With r2SCAN meta-GGA, we obtain for the Ti_Hf–N_i complex in m-hafnium(IV) oxide (q = +3) a Bader atomic charge at a single Hf site (distance to defect centre: 3.7 Å) of 2.65 e and a Bader atomic charge at a single Hf site (distance to defect centre: 3.8 Å) of 2.64 e.